Mg₅Y in R32, rhombohedral, neutral yttrium monovacancy, cell size N_atoms = 24 / HSE06 / mean density of states in a window of roughly ±0.4 eV centred on E_F: 0.500 states/eV per atom
Al₄C₃ (aluminum carbide) in C2/m, monoclinic / HLE16 / median optical transition energy E_med: 6.117 eV
Pb3O4 in Pbam, Sc substituting for Pb (site 2 of 2), 1 in 12 / r²SCAN / lattice constant a: 6.806 angstrom / length of lattice vector b: 10.18 angstrom / unit-cell parameter c: 3.460 angstrom / mean dopant–neighbour distance over the 6 closest atoms: 2.252 angstrom / ΔV/V (per-atom volumes): 0.352 %
ZrGa₂Al₃, thin (001)-oriented layer, thickness: approx. 12 Å, indexing: ordered cell, substitution: In for outermost Al / HSE06 / WF: 3.9 eV